DFT results

With PBEsol on HSE06 geometries, we obtain for the (Sn$_{\mathrm{Ga}}$ + Fe$_{\mathrm{Ga}}$) complex in gallium(III) nitride (charge 0, spin 2, about Cs symmetry, nucleus: Fe with 4 N at 2.00 to 2.10 Å, part of the defect and with the most spin) (remark: transition-metal guests' couplings missed their lab check; the orbital term is left out, and may be large) a ⁵⁷Fe isotropic HFC constant of -10.4 MHz and a ⁵⁷Fe dipolar hyperfine parameter A$_{dip}$ (A∥ = A$_{iso}$ + 2A_dip) of 4.55 MHz.